Simulation summary

Co2 P2 Zr1 (space group P-3m1, no. 164), +1% uniaxial strain along [11-20]; HSE06 (remark: without LO-TO splitting); maximum zone-center phonon frequency (no LO-TO splitting) 423 cm-1
Ru2 V1 Zn1 (space group P4/mmm, no. 123), at 12 GPa; PET-OMAD-S (machine-learned potential) (remark: without LO-TO splitting); maximum zone-center phonon frequency (no LO-TO splitting) 303 cm-1